Within r2SCAN molecular dynamics, the recoil ejection of Cl from the surface of rearranged form of bare β-Ga2O3(010), then modified (O replaced by 2 Cl: 0.7 per nm²) (outermost Cl atom with 2 Cl-Ga bonds to the surface, 5.854 eV recoil along the outward surface normal, 1.37 nm² cell, 0 K, single trajectory) is found to have an attractive force drawing Cl back to the surface after 98.21 fs of 0.36 eV/Å.